{"formula": "Ba2Ti2S5O", "sg": "I4/mmm", "xc": "MACE-MPA-0 (machine-learned potential)", "remark": "doubtful: the cell and its end members may not have kept one structure", "ΔH_mix relative to BaTiO3 (Pm-3m) and BaTiS3 (Pm-3m) [meV atom⁻¹]": -9.223}